First-principles data

1. Pt1 S3 Si1 (C2/m): r2SCAN+rVV10 (remark: without LO-TO splitting) highest-frequency Γ mode without LO–TO splitting 574 cm-1
2. Co1 Pd5 (P-62m): r²SCAN (remark: doubtful: the run may have ended in a false, metastable or unconverged electronic or spin state; without LO-TO splitting) highest-frequency Γ mode without LO–TO splitting 195 cm-1